Calculated properties

amorphous In-Ga-Zn oxide (In:Ga:Zn = 2:1:2), O atom (bonded to 2 In, 1 Ga and 1 Zn; to 1 In, 1 Ga and 1 Zn without the defect; 2.45 Å from the defect) at an O vacancy holding one H (charge -1; as H on metal; the missing O was bonded to 2 In and 1 Ga; nearest metals Ga at 1.6 Å, In at 1.6 Å, In at 2.8 Å, Ga at 3.2 Å and Zn at 3.5 Å) / HSE06 on r2SCAN geometries (remark: such values missed their lab check; a learned potential made the glass; it may ionize in a larger cell; metals trap two of the electrons, and in HSE06 such forms are almost never as stable as charge +1) / electric quadrupole coupling constant C_Q of the O-17 nucleus 1.22 MHz
clean GaN(10-10), ordered monolayer of the phosphonic acid C11H25O3P (R-PO(OH)2 → RPO3H* + H*, R = undecyl, H* on a surface anion) / optB88-vdW on rev-vdW-DF2 geometries (remark: not checked against measurements; a small difference, which magnifies errors; at one density or more, protons moved, so the layer isn't quite the equation's product) / ΔE_rxn per additional molecule for a coverage change from 2.43 to 3.04 nm⁻² (exothermic if negative) -6.8 eV / ΔE_rxn per additional molecule for a coverage change from 3.04 to 4.06 nm⁻² (exothermic if negative) -3.2 eV
Ru(0001), with a quarter layer of O in hcp hollows (2×2), band of the Ru-C stretch of CH bonded to two C and Ru (mixed with the skeletal bend at CH bonded to two C and Ru; one mode per cell) at the reacting site after the step RuCp2 → Ru(C5H5)* + C5H5*, A_cell = 1.0 nm² / rev-vdW-DF2 (remark: not checked against measurements; another conformer than in r2SCAN+rVV10; the product may have lower forms) / infrared band strength per cell for out-of-plane polarisation 0.0 km/mol
amorphous ternary oxide containing gallium and zinc in a mole ratio of 5 to 1, Zn atom (bonded to 5 O; to 4 O without the defect; 2.95 Å from the defect) at interstitial H (charge -1; as a hydroxyl; nearest metals Ga at 2.4 Å, Ga at 2.6 Å, Zn at 2.6 Å, Ga at 2.7 Å and Zn at 2.9 Å) / r2SCAN meta-GGA (remark: not checked against measurements; a learned potential made the glass; metals trap two of the electrons; includes a lasting rearrangement of the glass; without the cell's charged background, about 0.2 eV higher per unit of positive charge; with the core hole its sign may differ) / Zn 1s XPS binding energy shift (initial-state approximation) referenced to the mean of all Zn sites in the defect-free film -0.01 eV / initial-state chemical shift of the Zn 1s XPS binding energy from the same atom's defect-free value 0.12 eV
zircon-type hafnium silicate, point defect Fe_Hf, μ_tot(q = 0) = 6 μB, μ_tot(q = -1) = 5 μB / r2SCAN meta-GGA (remark: the spin is unsure) / configuration-coordinate difference ΔQ between the q = 0 and q = -1 equilibrium geometries 0.54 amu^½ Å / maximum atomic displacement between charge states 0 and -1 0.02 Å
silicon, Te_Si–N_Si pair, ground-state configuration in each charge state / r2SCAN meta-GGA / lowest principal value of the elastic dipole tensor for q = +1, EF = E_VBM (positive = expansive) -12.7 eV / P2 (principal elastic dipole components ordered P1 ≤ P2 ≤ P3, positive = expansive), q = +1, EF = E_VBM -12.7 eV / largest principal value of the elastic dipole tensor in charge state +1 with the Fermi level at the VBM (positive for lattice expansion) 9.2 eV
chlorinated rutile TiO2(110), with 2.6 terminal Cl and 2.6 bridging Cl per nm², C atom (bonded to H and 2 O) of intact adsorbed HCOOH, 0.87 nm⁻² coverage / r2SCAN ΔSCF on r2SCAN+rVV10 geometries (remark: not checked against measurements; less sure, as electrons probably drifted into a level that the hole pulls down) / C 1s binding energy shift vs. gaseous HCOOH (reference C bonded to H and 2 O) -0.24 eV / core-hole screening (final-state) term of the C 1s shift relative to C bonded to H and 2 O in gaseous HCOOH -2.22 eV
aqueous oxidation of the Si-Si bond of SiF3-SiH2BH3⁻ (a cluster model of boron-doped silicon) by HO2⁻, 3 more waters included explicitly, 1 mol dm⁻³ etchant, oxidation proceeds stepwise / r2SCAN-D4/SMD//B3LYP-D4 (remark: this method missed its lab check; continuum solvation is poor at so high a charge) / free energy of activation ΔG_act (25 °C, max. rise from reactants or any prior minimum) 25.5 kJ mol⁻¹ / per-bond log10 TST rate (rate in s⁻¹) for 1 M etchant at T = 25 °C 8.3
monoclinic zirconia, point defect As_O, O site type: 3 × Zr at mean 2.09 Å, spin polarization 1 μB at q = +2 and 0 μB at q = +1 / HISS (remark: it has rearranged away from the named sites; one charge is never the lowest (negative U); such values missed their lab check) / emission linewidth at 0 K for electron capture by the +2 charge state 0.42 eV
titanium trialuminide (No. 139), D0₂₂, uniaxial tension along [110], other stresses relaxed / RPBE (remark: not checked against measurements) / ε_eng at peak tensile stress 17.5 %
non-crystalline In–Ga–Zn oxide with [In]:[Ga]:[Zn] = 1:3:6, Zn atom (bonded to 4 O; to 5 O without the defect; 2.85 Å from the defect) at an O vacancy (charge +2; the missing O was bonded to 1 Ga and 3 Zn; nearest metals Zn at 1.7 Å, Ga at 2.3 Å, Ga at 2.6 Å, Zn at 2.8 Å and Zn at 2.8 Å) / LAK on r2SCAN geometries (remark: such values missed their lab check; a learned potential made the glass; includes a lasting rearrangement of the glass; the sign means little, as η is near 1) / electric quadrupole interaction constant C_Q(⁶⁷Zn) -20.9 MHz
Mo grain-boundary diffusion in fcc Rh along the Σ5 (310)[001] symmetric tilt boundary / DFT (PBEsol) (remark: the same calculation in r2SCAN missed its lab check) / energy of substitutional Mo relative to the lowest-energy Mo configuration there 0.00 eV / relative energy of the Mo interstitial or interstitialcy, referenced to the most stable Mo state there 1.25 eV
V2AlC (P63/mmc), Be on Al's site / PBEsol on r2SCAN geometries (remark: not checked against measurements) / Be impurity formation energy, referenced to bulk Be and bulk Al 1.00 eV
ferroelectric Pca2_1 Hf0.5Zr0.5O2(001) film sandwiched between Mo(110) electrodes under short-circuit conditions, 8 cation planes thick, ordered alloy, bcc Mo strained to fit the film, abrupt single-domain model, polarization counted from cubic fluorite, polarized from bottom to top, with one added H atom in the bottom electrode, one per 79 Å², neutral cell, planes counted from the interface that the polarization points away from / r2SCAN+rVV10 (remark: not checked against measurements) / out-of-plane polar off-centering of cations relative to anions in cation plane 2 0.27 Å / out-of-plane polar off-centering of cations relative to anions in cation plane 3 0.28 Å / out-of-plane polar off-centering of cations relative to anions in cation plane 4 0.28 Å / out-of-plane polar off-centering of cations relative to anions in cation plane 5 0.29 Å / out-of-plane polar off-centering of cations relative to anions in cation plane 6 0.29 Å / out-of-plane polar off-centering of cations relative to anions in cation plane 7 0.28 Å
baddeleyite-type hafnium oxide, H_i–Y_Hf pair, total magnetic moment 1 μB for q = -1 and 0 μB for q = -2, metastable configuration at q = -1 / r2SCAN meta-GGA (remark: one charge is never the lowest (negative U); the pair isn't bound at some charges; such barriers missed their lab check, and real ones can be far lower) / ΔEb for electron capture, q = -1 (classical, from potential energy curves along the configuration coordinate) 0.05 eV / Eb (Marcus), electron capture, q = -1 0.08 eV
B_i (within the layer) in free-standing single-layer InSe / dielectric-dependent range-separated hybrid r2SCAN (remark: the same atoms are lower as another defect; such values missed their lab check) / (+/0) donor level above the valence band 1.72 eV / (+/0) donor level below the conduction band 1.46 eV / (+1/0) charge transition level relative to the vacuum level -5.22 eV / (0/-) acceptor level above the valence band 2.26 eV / (0/-) acceptor level below the conduction band 0.91 eV / (0/-1) charge transition level relative to the vacuum level -4.68 eV
A-type lanthanum oxide, Y_La–Hf_La pair, charge 0, spin 1/2, about C1 symmetry, nucleus: La with 7 O at 2.34 to 2.75 Å, 3.85 Å from the atom with the most spin / DD-PBE0 on HSE06 geometries / Voronoi spin population of the atom 0.005 electrons
dissociation of adsorbed Al(CH3CH(CH2)CH3)Cl into adsorbed Al(CH3CH(CH2)CH3) and an adsorbed Cl atom on Al-terminated D023-ZrAl3(110) / harmonic transition-state theory on RPBE//rev-vdW-DF2 / log10 of the rate constant of the forward reaction in s⁻¹ at 200 °C 11.3 / log10 of the rate constant of the forward reaction in s⁻¹ at 300 °C 11.5 / log10 of the rate constant of the forward reaction in s⁻¹ at 400 °C 11.7 / log10 of the reverse rate coefficient in s⁻¹ per surface site at 300 °C, for unit coverages of the reacting species 11.2
AlN(10-10), with one OH on each top Al and one H on each top N, band of the symmetric N-C stretch of CH3 bonded to N (mixed with the rock of CH3 bonded to N; 3 modes per cell) at the reacting site after the step O-H* + Hf(NMe2)4 → O-Hf(NMe2)3* + HNMe2, 0.9 nm² cell / rev-vdW-DF2 (remark: the product may have lower forms) / avg. bond length (stretching bonds) 1.452 Å
galena (lead sulfide) (No. 225), point defect Si_i / HSE06 hybrid DFT / nearest-neighbour Si–S distance, charge state +4 2.13 Å / nearest-neighbour Si–S distance, charge state +2 2.14 Å
SiO2(101) (α-cristobalite, 4.9 single silanols/nm²), reaction O-SiCl3* + OH → O-SiCl2(OH)* + Cl (ligand's substitution by a radical; following O-H* + SiCl4 → O-SiCl3* + HCl; the grafted Si is bonded to one O of the surface), lateral cell size 1.63 nm² / transition-state theory on HSE06-D3(BJ)//r2SCAN+rVV10 with a CCSD(T) cluster correction (remark: not checked against measurements; a barrierless path may exist; a lower path may exist) / log10 of the barrier-crossing rate in s⁻¹ per vacant site from the gas phase at 100 °C and 1 Torr -0.2 / log10 of the barrier-crossing rate in s⁻¹ per vacant site from the gas phase at 200 °C and 1 Torr 0.5 / log10 of the barrier-crossing rate in s⁻¹ per vacant site from the gas phase at 300 °C and 1 Torr 0.9 / log10 of the barrier-crossing rate in s⁻¹ per vacant site from the gas phase at 400 °C and 1 Torr 1.2
gaseous n-C5H12, name: pentane / binary-encounter-Bethe (BEB) theory on G0W0 levels//ωB97X-D3(BJ) (remark: not checked against measurements) / total ionisation cross section σ_ion for 12 eV electrons 0.0668 Å² / total ionisation cross section σ_ion for 15 eV electrons 1.49 Å² / total ionisation cross section σ_ion for 20 eV electrons 4.94 Å² / total ionisation cross section σ_ion for 30 eV electrons 10.1 Å² / total ionisation cross section σ_ion for 50 eV electrons 14.2 Å² / total ionisation cross section σ_ion for 70 eV electrons 15.0 Å²
Ca-Hf co-doped h-BN-like GaN (16.7% Ca, 16.7% Hf of cation sites), constrained to be planar, pinned to the wurtzite polymorph's (0001) surface mesh, biaxial in-plane strain of -2%, cation disorder from a single Ga32Ca8Hf8N48 SQS / DFT (PBEsol) (remark: not checked against measurements) / unit-cell dimension a 3.282 Å / unit-cell edge c 5.409 Å
amorphous ternary oxide containing indium and zinc in a mole ratio of 5 to 1, O atom (bonded to 4 In; 3.56 Å from the defect) at interstitial H (charge -1; as a hydroxyl; nearest metals Zn at 2.4 Å, In at 2.6 Å, In at 2.6 Å, In at 2.7 Å and In at 2.9 Å) / LAK on r2SCAN geometries (remark: such values missed their lab check; a learned potential made the glass; metals trap two of the electrons, and in HSE06 such forms are almost never as stable as charge +1; includes a lasting rearrangement of the glass) / electric quadrupole coupling constant C_Q of the O-17 nucleus -2.42 MHz
aqueous-phase reaction H2O + SiF3(Ge(GeH3)3) → SiF3(OH) + GeH(GeH3)3, solutes in molecular (undissociated) form, 1 M in pure water, implicit solvation only / ωB97M-V/SMD//B3LYP-D4 (remark: checked against only a few measurements) / G(products) − G(reactants) at 25 °C -87.8 kJ mol⁻¹ / reaction energy (electronic, no ZPE or thermal corrections) -64.7 kJ mol⁻¹
interstitial O in amorphous In-Ga-Zn oxide (In:Ga:Zn = 4:1:1), at a site where it rests at charge 0 as a peroxide ion, with O bonded to Zn at 2.01 Å, In at 2.21 Å, In at 2.65 Å, and O bonded to In at 2.20 Å, In at 2.26 Å / HSE06 (relaxed in HSE06) (remark: a learned potential made the glass; not checked against measurements, and a related check on crystals missed; one site in one model; includes a lasting rearrangement of the glass) / (-/2-) double acceptor level below the conduction band 0.99 eV / (-/2-) double acceptor level above the valence band 1.36 eV
NH3-assisted hydrolysis of the Si–N bond in the silicon nitride cluster model Si(NH2)2(OH)-NH2 in aqueous solution, adduct-free direct pathway, 1 M etchant, 3 added explicit waters / ωB97M-V/SMD//B3LYP-D4 (remark: this method missed its lab check; ωB97M-V's Si-N barriers are far below those from measured etch rates) / gas-phase electronic component of the free-energy barrier at 25 °C 34.9 kJ mol⁻¹ / implicit-solvent correction to the activation free energy at 25 °C -39.2 kJ mol⁻¹ / ΔZPE term of the free-energy barrier ΔG‡ at 25 °C 13.3 kJ mol⁻¹ / thermal enthalpy contribution to ΔG‡ at 25 °C -1.3 kJ mol⁻¹ / activation entropy term −TΔS‡ at 25 °C 51.2 kJ mol⁻¹
amorphous ternary oxide containing gallium and zinc in a mole ratio of 2 to 1, Ga atom (bonded to 4 O; 3.57 Å from the defect) at an O vacancy (charge 0; the missing O was bonded to 3 Ga; nearest metals Ga at 1.6 Å, Ga at 1.7 Å, Zn at 3.4 Å, Zn at 3.4 Å and Ga at 3.5 Å) / r2SCAN meta-GGA (remark: not checked against measurements; a learned potential made the glass; includes a lasting rearrangement of the glass; with the core hole its sign may differ) / Ga 1s XPS binding energy shift (initial-state approximation) referenced to the mean of all Ga sites in the defect-free film 0.03 eV / initial-state chemical shift of the Ga 1s XPS binding energy from the same atom's defect-free value 0.10 eV
4H-silicon carbide, pair made of a vanadium-on-Si substitution and a P-on-Si substitution, 4H polytype, charge +1, spin 1/2, on the quasi-cubic site of Si and the quasi-cubic site of Si, about C1 symmetry, nucleus: Si with 4 C at 1.88 to 1.90 Å, 3.13 Å from the atom with the most spin, mean of 2 alike / PBEsol on HSE06 geometries / Voronoi spin population of the atom 0.007 electrons
CHCCCHO* → CHCCCH* + O* on Ir(100) / optB88-vdW//rev-vdW-DF2 (remark: not checked against measurements) / energy change of the surface reaction, each species adsorbed on its own -0.39 eV
ScAl (Pm-3m), Ag on Al's site / RPBE on r2SCAN geometries (remark: not checked against measurements) / Ag impurity formation energy, referenced to bulk Ag and bulk Al 0.32 eV
amorphous In-Zn oxide (In:Zn = 2:1), Zn atom (neighbours O at 1.97, 2.00 and 2.03 Å; H at 1.62 Å; nearest metal Zn at 2.70 Å; 1.62 Å from the defect) at an O vacancy holding one H (charge -1; as H on metal; the missing O was bonded to 2 In and 2 Zn; nearest metals Zn at 2.1 Å, Zn at 2.2 Å, In at 2.5 Å, In at 2.5 Å and In at 3.2 Å) / r2SCAN meta-GGA (remark: not checked against measurements; a learned potential made the glass; the structure isn't a minimum in HSE06; it may ionize in a larger cell; metals trap two of the electrons, and in HSE06 such forms are almost never as stable as charge +1; includes a lasting rearrangement of the glass; without the cell's charged background, about 0.2 eV higher per unit of positive charge; with the core hole its sign may differ) / Zn 1s XPS binding energy shift (initial-state approximation) referenced to the mean of all Zn sites in the defect-free film 0.71 eV / initial-state chemical shift of the Zn 1s XPS binding energy from the same atom's defect-free value 0.56 eV